When the gas-phase dissociative ionization e⁻ + AsH2(NiPr2) → AsH(NiPr2)⁺ + H + 2 e⁻ is calculated with B2GP-PLYP-D3(BJ)//ωB97X-D3(BJ) (remark: not checked against measurements), the 0 K thermochemical threshold energy is 9.01 eV.

When the gas-phase dissociative electron attachment e⁻ + NbCl5(OMe2) → NbCl5⁻ + Me2O is calculated with r2SCAN-D4//ωB97X-D3(BJ) (remark: not checked against measurements), the 0 K thermochemical threshold energy is -2.24 eV.

We ran B2GP-PLYP-D3(BJ)//ωB97X-D3(BJ) on dissociative ionization of gaseous Fe(OAc)$_{3}$ by electron impact to give Fe(OAc)$_{2}$, rearranged OAc⁺ and 2 outgoing electrons (remark: not checked against measurements) and found that its 0 K thermochemical threshold energy is 10.38 eV.

We ran CCSD(T)//ωB97X-D3(BJ) on the gas-phase dissociative ionization e⁻ + AlMe2(NMe2) → AlMe2 + NMe2⁺ (rearranged) + 2 e⁻ (remark: not checked against measurements) and found that its 0 K thermochemical threshold energy is 9.89 eV.